LDA on r2SCAN+rVV10 geometries run on a free-standing (111) film of 6 cation layers cut from polar orthorhombic (Pca21) Hf0.5Zr0.5O2, polar axis c, Hf and Zr in alternate planes, 1×2 cell, with 2 × (OH⁻ added on the positive face and H⁺ added on the negative face), doped with 2 Y for Hf and 1 O vacancy per 91 Å² cell, dopants in the middle layers (remark: not checked against measurements) finished: doping reaction energy (reactant: bixbyite Y2O3, by-product: monoclinic HfO2) = 0.570 eV per Y